{"formula": "Cs3PSeS2", "sg": "Cm", "xc": "r2SCAN", "excess enthalpy over a mechanical mixture of R3m Cs3PS3 and R3m Cs3PSe3 [meV atom⁻¹]": 1.526}
{"formula": "Ti2Pd2GaBi", "sg": "I-42d", "case": "(110) surface, 6.5 Å film", "xc": "PBEsol+DMFT", "theoretical Eg [eV]": 0.00}
{"formula": "Ru2PtCuAl2", "sg": "P4/mmm", "xc": "PBEsol", "DOS near EF (about ±0.2 eV) [states/eV per atom]": 0.924, "isotropic shear modulus μ (Hill approximation) [GPa]": 79.92, "isotropic Young's modulus in the Voigt–Reuss–Hill (VRH) scheme [GPa]": 213.9, "single-crystal elastic constant C11 [GPa]": 262.1, "single-crystal elastic constant C12 [GPa]": 212.0, "single-crystal elastic constant C13 [GPa]": 177.9}
{"formula": "SiGe3S8", "sg": "P1", "xc": "r2SCAN+D3(BJ)", "E_form [eV/atom]": -0.56}
{"formula": "BaCaMn4Bi4", "sg": "Pm", "xc": "HSE06", "remark": "not the ground state; doubtful: it relaxed to a cell whose proportions differ from the given one's by over 8%", "total magnetic moment per atom [μ_B/atom]": 1.98}
{"formula": "monoclinic YSc3Al4N8", "sg": "Cm", "case": "substitutional phosphorus on the nitrogen site (site 5 of 8), 12.5% P-doped", "xc": "evGW0@PBEsol", "theoretical largest spacing between adjacent energy levels near the Fermi level [eV]": 2.256, "theoretical energy gap between occupied and unoccupied states [eV]": 2.256}
{"formula": "monoclinic CaLa2HfO6", "sg": "P21/c", "xc": "DD-r2SCANH", "theoretical largest spacing between adjacent energy levels near the Fermi level [eV]": 7.368, "theoretical energy gap between occupied and unoccupied states [eV]": 7.368}
{"formula": "(001) orthorhombic LaZnAl surface", "sg": "Pnma", "case": "11.2-Å-thick slab", "xc": "r2SCAN", "average nearest-neighbor distance ⟨dNN⟩ [angstrom]": 2.830, "film thickness measured between the outermost atomic centers [angstrom]": 10.37, "smallest interatomic separation [angstrom]": 2.634}
{"formula": "tetragonal K4AgAuBr10", "sg": "P4mm", "xc": "r2SCAN", "theoretical Eg [eV]": 0.35}
{"formula": "(11-20) rhombohedral RuTlF6 surface", "sg": "R-3m", "case": "7.7-Å-thick slab", "xc": "r2SCAN", "ionization potential (IP) [eV]": 8.42}
{"formula": "cubic Mo12NiPtGa2", "sg": "Fm-3", "xc": "SevenNet-0 (machine-learned potential)", "isotropic shear modulus μ (Hill approximation) [GPa]": 89.12, "isotropic Young's modulus in the Voigt–Reuss–Hill (VRH) scheme [GPa]": 239.5, "highest phonon frequency at q = 0 for the cell used in the calculation [1/cm]": 270.6, "excess enthalpy over a mechanical mixture of Pm-3 Mo6PtGa and Pm-3 Mo6NiGa [meV atom⁻¹]": -4.769, "Poisson's ratio (Hill)": 0.344, "vL (polycrystal) [km s⁻¹]": 5.994}
{"formula": "rhombohedral Pb3Nb2O8", "sg": "R-3m", "xc": "MACE-MPA-0 (machine-learned potential)", "single-crystal elastic constant C11 [GPa]": 87.88, "single-crystal elastic constant C12 [GPa]": 61.66, "single-crystal elastic constant C13 [GPa]": 70.86, "single-crystal elastic constant C33 [GPa]": 179.6, "single-crystal elastic constant C44 [GPa]": -3.39, "highest phonon frequency at q = 0 for the cell used in the calculation [1/cm]": 815.9}
{"formula": "orthorhombic Zr4RuN2", "sg": "Cmcm", "case": "substitutional scandium on the zirconium site (next to 2 N and 2 Ru), 1 in every 16 substituted", "xc": "r2SCAN", "a-axis lattice constant [angstrom]": 3.294, "unit cell dimension b [angstrom]": 11.15, "unit-cell edge length c [angstrom]": 11.83, "average distance from the dopant site to its 4 nearest neighbors [angstrom]": 2.506, "volume change per atom [%]": -0.131}
{"formula": "trigonal TaSn3S8", "sg": "P-3m1", "case": "neutral tin vacancy defect (site 2 of 2), supercell size: 36 atoms", "xc": "r2SCAN+D3(BJ)", "DOS near EF (about ±0.4 eV) [states/eV per atom]": 0.490}
{"formula": "(101) tetragonal Ti4Pd surface", "sg": "I4/mmm", "case": "9.1-Å-thick slab", "xc": "HSE06", "theoretical Eg [eV]": 0.00}
{"formula": "Ti6Co7Al16", "sg": "Fm-3m", "case": "Mo substituting for Ti, 1 in 6", "xc": "PBEsol", "a-axis lattice constant [angstrom]": 11.63, "average distance from the dopant site to its 16 nearest neighbors [angstrom]": 2.912, "volume change per atom [%]": -0.725}
{"formula": "trigonal Ca3Cu2Ni2As4", "sg": "P-3m1", "case": "neutral copper vacancy defect, supercell size: 33 atoms", "xc": "PBEsol+DMFT", "largest long-lived d-shell local moment in the paramagnetic state [Bohr magnetons]": 0.092, "max. instantaneous d moment [Bohr magnetons]": 1.031}
{"formula": "rhombohedral Ca3MnNiO6", "sg": "R-3c", "case": "substitutional zinc on the manganese site, 1 in every 4 substituted", "xc": "r2SCAN+rVV10", "remark": "not the ground state", "total spin moment per cell [Bohr magnetons]": 19, "maximum site-projected spin moment [Bohr magnetons]": 2.572}
{"formula": "LaScAs2Te2", "sg": "Pmn21", "xc": "WC", "remark": "doubtful: it includes the strain energy of another functional's geometry", "excess enthalpy over a mechanical mixture of Pnma ScAsTe and Pnma LaAsTe [meV atom⁻¹]": 19.34}
{"formula": "trigonal WVS3Se", "sg": "P3m1", "case": "substitutional antimony on the sulfur site (site 1 of 6), 1 in every 18 substituted", "xc": "HSE06+D3(BJ)", "DOS near EF (about ±0.4 eV) [states/eV per atom]": 0.166, "spin polarization near the Fermi level [%]": -31.44, "total spin moment per cell [Bohr magnetons]": 7.069, "maximum site-projected spin moment [Bohr magnetons]": 1.097}
{"formula": "trigonal InGa7Se6S2", "sg": "P3m1", "xc": "HSE06+D3(BJ)", "theoretical largest spacing between adjacent energy levels near the Fermi level [eV]": 1.767, "theoretical energy gap between occupied and unoccupied states [eV]": 1.767}
{"formula": "Hf3TiS5Se3", "case": "sheet", "xc": "HSE06", "theoretical largest spacing between adjacent energy levels near the Fermi level [eV]": 1.106, "theoretical energy gap between occupied and unoccupied states [eV]": 1.106}
{"formula": "monoclinic CaYSc2Se4", "sg": "P2/m", "case": "neutral yttrium self-interstitial, 32-atom supercell, elemental reference states", "xc": "LDA", "remark": "doubtful: it includes the strain energy of another functional's geometry", "defect formation energy [eV]": 2.70}
{"formula": "Ta3Nb2Au", "sg": "P4/mmm", "case": "(101) surface, 12.6 Å film", "xc": "HSE06", "remark": "doubtful: it includes the strain energy of another functional's geometry", "E_surf [J/m²]": 2.49}